Computed values

compound, space group, functional, remark, result
YKSSe, "R3m, No. 160", LMBJ, -, hole effective mass (harmonic mean over directions) 0.725 mₑ
SnHgAg2TeSe3, "Cm, No. 8", HSE06, doubtful: the gap is so narrow that the bands may be inverted, hole effective mass (harmonic mean over directions) 0.108 mₑ
PbZn3SeTe3, Pmm2, LDA, -, hole effective mass (harmonic mean over directions) 0.519 mₑ
BaHfTe3, R-3c, r²SCAN, -, hole effective mass (harmonic mean over directions) 0.131 mₑ
SnPbK2Sb2, "P3m1, No. 156", r²SCAN, -, hole effective mass (harmonic mean over directions) 0.305 mₑ
ZnMg6O7, "I4/mmm, No. 139", mBJ, -, hole effective mass (harmonic mean over directions) 0.972 mₑ
Ba4SbTe2Cl, "I4/mmm, No. 139", LDA, -, hole effective mass (harmonic mean over directions) 0.298 mₑ
TiSiO4, I-4m2, mBEEF, doubtful, hole effective mass (harmonic mean over directions) 3.655 mₑ
GaAlNa2S4, "I-42m, No. 121", WC, doubtful, hole effective mass (harmonic mean over directions) 0.756 mₑ
Pb5SSeTe3, "R3m, No. 160", GGA-PBEsol, -, hole effective mass (harmonic mean over directions) 0.567 mₑ
ThK2Cl4IBr, "Cm, No. 8", r2SCAN+rVV10+SOC, doubtful, hole effective mass (harmonic mean over directions) 4.437 mₑ
Zn2BeSTe2, "P63mc, No. 186", PBEsol+D3(BJ), -, hole effective mass (harmonic mean over directions) 0.282 mₑ; polycrystalline shear modulus in the Voigt-Reuss-Hill approximation 30.23 GPa; polycrystalline Young's modulus (Hill) 78.54 GPa; elastic tensor component C11 106.5 GPa; elastic tensor component C12 43.74 GPa
VLi2NaO4, "I-42m, No. 121", LDA+U, doubtful, hole effective mass (harmonic mean over directions) 3.140 mₑ
SnTiGe2O8, "Imm2, No. 44", GGA-PBEsol, -, hole effective mass (harmonic mean over directions) 1.494 mₑ; polycrystalline shear modulus in the Voigt-Reuss-Hill approximation 106.5 GPa; polycrystalline Young's modulus (Hill) 274.1 GPa; isotropic Poisson ratio (VRH) 0.287; polycrystalline longitudinal sound velocity 7.787 km s⁻¹
InMgF3, Pm-3m, mBJ, -, hole effective mass (harmonic mean over directions) 1.570 mₑ
Cu2SiS2Se, "Imm2, No. 44", TASK, doubtful, hole effective mass (harmonic mean over directions) 1.162 mₑ